Calculated properties

## YCoGe2 in Cmcm, (010) top surface, current along [001], single crystal with fully diffuse surfaces
r2SCAN + a Boltzmann size-effect model results
remark: not checked against measurements; its bulk resistivity comes from a calculation that missed its lab check
295 K resistivity of a 5 nm-thick film: 18.4 μΩ-cm
295 K resistivity of a 10 nm-thick film: 16.2 μΩ-cm
295 K resistivity of a 20 nm-thick film: 15.1 μΩ-cm